Task: estimate the PBEsol result for a (102)-oriented Ca5Sm2Rh surface (P2_1/m).
Answer: electron work function 2.8 eV

Task: estimate the PBEsol result for a (11-22)-oriented Li3Pd2Be13 surface (P-6m2).
Answer: electron work function 4.2 eV